Compound & Case & Functional & Remark & Share of surface-reflected electrons that conserve k∥ & Probability of electron reflection into another band \\
\hline
fluorite PtAl2(110) with a flat, clean surface & surface unit cell of area 148 Å² & r²SCAN & not checked against measurements & 1 & 0.18 \\